Computed values

Crystal; Space group; System; Method; Remark; Result
tetragonal N5 Ta1 Y4; I4, #79; (110) facet, 15.8 Å film; HSEsol; -; work function 2.6 eV
monoclinic Cl2 Hg1 I2 In2 Pb1; Cm, #8; -; DFT (LDA); doubtful: it includes the strain energy of another functional's geometry; energy of formation -0.9 eV per atom
tetragonal Ir2 Pu1 Si2; P4/nmm, #129; (100) facet, 6.1 Å film; DFT (PBEsol); not the ground state; net moment 1.1 μB per atom
cubic B1 C4 Cu1 N4; P4̄3m, #215; Al_N, 1 in 16; r2SCAN+rVV10; -; "calculated widest gap near the Fermi level 1.649 eV; calculated gap between filled and empty levels 1.649 eV"